Simulation summary

crystal  space group  functional  remark  result
MgPtAl3  P21/m  r2SCAN  -  mean Bader basin volume (Mg) 7.8 Å³; mean Bader basin volume (Pt) 38.8 Å³; mean Bader basin volume (Al) 13.9 Å³
ScNi<sub>2</sub>Si<sub>2</sub>  P4/nmm, tetragonal  r2SCAN  -  states at the Fermi level 0.51 per eV per atom
TaNb  P2<sub>1</sub>/m, monoclinic  r2SCAN  -  quadrupole coupling size (Nb) 9.77 MHz; highest NQR line (Nb) 1.62 MHz
MgPdPt  P6<sub>3</sub>/mmc, hexagonal  r2SCAN  -  absorption of a small sphere in water (400 to 700 nm) 19 μm²/μm³; absorption of a small sphere in water (700 to 1350 nm) 5.4 μm²/μm³
Au13Ga2  P-1  r2SCAN  -  nearest neighbours (Au–Ga) 2.57 Å; nearest neighbours (Au–Au) 2.77 Å
LaRuB<sub>2</sub>  Cmcm, orthorhombic  r2SCAN  -  electrons per atom (filled shells, B 2p) 2.4; band centre from the Fermi level (filled shells, B 2p) -4.90 eV
HfCoIn<sub>5</sub>  P4/mmm, tetragonal  r2SCAN  -  mean interband ε2 from 800 to 2500 nm 27
Ba<sub>2</sub>GaSnN  P2<sub>1</sub>/m, monoclinic  r2SCAN+rVV10  -  electrons per atom (filled shells, Sn 5s) 1.5; band centre from the Fermi level (filled shells, Sn 5s) -6.90 eV; electrons per atom (filled shells, Sn 5p) 3.5; band centre from the Fermi level (filled shells, Sn 5p) -1.46 eV; electrons per atom (filled shells, N 2p) 4.5; band centre from the Fermi level (filled shells, N 2p) -2.34 eV
Sr<sub>2</sub>SnI<sub>6</sub>  C2/m, monoclinic  r2SCAN+rVV10  -  electron mass within layers 0.51 m_e; electron density of states mass 1.7 m_e; effective density of conduction states at 300 K 5.7e+19 per cm³; distance to the next conduction band 0.70 eV; hole mass 1.3 m_e; hole mass within layers 1.2 m_e
NaTmP<sub>2</sub>O<sub>7</sub>  C2, monoclinic  r2SCAN  -  volume 12.7 Å³ per atom
Sr<sub>2</sub>Mg<sub>3</sub>H<sub>10</sub>  C2/m, monoclinic  r2SCAN  -  shear modulus 30.1 GPa; Young's modulus 73.7 GPa; Poisson ratio 0.23; density 2.50 g/cm³; hydrostatic bulk modulus 44.5 GPa; universal anisotropy index 0.38
Li₄RhSnO₆  #5  r2SCAN  -  field gradient Vzz (Rh) -18.8 ×10²¹ V/m²; field gradient's asymmetry (Rh) 0.01; field gradient Vzz (Sn) 4.12 ×10²¹ V/m²; field gradient's asymmetry (Sn) 0.08
Sr<sub>3</sub>Cr<sub>2</sub>O<sub>8</sub>  C2, monoclinic  r2SCAN+U  -  other spins edge below the valence band top 2.29 eV; other spins edge above the conduction band bottom 0.88 eV
Ti<sub>2</sub>Pt<sub>2</sub>In  P4/mbm, tetragonal  r2SCAN  -  plasma frequency 4.06 eV; rms Fermi velocity 4.04 ×10⁵ m/s; resistivity times mean free path 14.0 ×10⁻¹⁶ Ω m²; lowest plasma frequency 2.76 eV; highest plasma frequency 5.84 eV; resistivity times mean free path along best axis 8.24 ×10⁻¹⁶ Ω m²
Fe<sub>13</sub>Pt<sub>3</sub>  Amm2, orthorhombic  r2SCAN  -  mean Bader basin volume (Fe) 11.4 Å³; mean Bader basin volume (Pt) 18.1 Å³
CsYP₂Se₄S₃  C2  r2SCAN+rVV10  -  electrons per atom (filled shells, Cs 5p) 6.0; band centre from the valence band top (filled shells, Cs 5p) -7.57 eV; electrons per atom (filled shells, Y 4d) 1.7; electrons per atom (filled shells, P 3p) 2.9; electrons per atom (filled shells, Se 4p) 4.5; band centre from the valence band top (filled shells, Se 4p) -1.80 eV
Pr<sub>2</sub>Si<sub>2</sub>O<sub>7</sub>  P2<sub>1</sub>/c, monoclinic  HSE06  4f levels left out  calculated least direct gap 6.85 eV
BSCCO-2212 (Sr<sub>2</sub>CaBi<sub>2</sub>Cu<sub>2</sub>O<sub>8</sub>)  I4/mmm, tetragonal  r2SCAN+rVV10  -  nearest neighbours (Cu–O) 1.85 Å; nearest neighbours (Bi–O) 2.03 Å; nearest neighbours (Ca–O) 2.43 Å; nearest neighbours (Sr–O) 2.59 Å
Hf<sub>2</sub>Co<sub>2</sub>Pd  P4/mbm, tetragonal  r2SCAN  -  states at the Fermi level 0.57 per eV per atom
Pt9Zn2In  P4/mmm  r2SCAN  -  interband ε2 (0.5 eV) 38; interband ε2 (0.75 eV) 30; interband ε2 (1 eV) 33; interband ε2 (1.25 eV) 30; interband ε2 (1.5 eV) 29; interband ε2 (2 eV) 37
TlAgCeCl<sub>6</sub>  P-31c, trigonal  r2SCAN+rVV10  -  hole mass (in the ab plane) 2.3 m_e; hole mass (along c) 2.1 m_e
Ti<sub>6</sub>IrN<sub>4</sub>  Cmcm, orthorhombic  r2SCAN  -  mean Bader charge (Ti) 1.61 e; mean Bader charge (Ir) -2.27 e; mean Bader charge (N) -1.85 e
LiAlP<sub>4</sub>O<sub>12</sub>  Pbcn, orthorhombic  HSE06  -  calculated band gap 7.91 eV
Fe<sub>2</sub>NiPt<sub>3</sub>  P4/mmm, tetragonal  r2SCAN  -  nearest neighbours (Ni–Pt) 2.64 Å; nearest neighbours (Fe–Pt) 2.68 Å